Computed values

bare Si(100), with buckled dimers (p(2×2)), surface Si atom (bonded to 3 Si, and to Si of the adsorbate; 0.4 Å below the adsorbate-free surface's top heavy atom) beside intact adsorbed SiH2(NMe2)2, coverage 0.85 per nm² | HSE06 ΔSCF on r²SCAN+rVV10 geometries (remark: its lab check passed, but had no case like this; partly dissociated, with a bond stretched by over 18%) | Si 2p3/2 core-electron binding energy (CEBE) from the adsorbate-free substrate's vacuum level on a scale anchored to one measured line 104.26 eV | silicon 2p3/2 core-electron binding energy shift (ΔCEBE) from the same level in the substrate -0.04 eV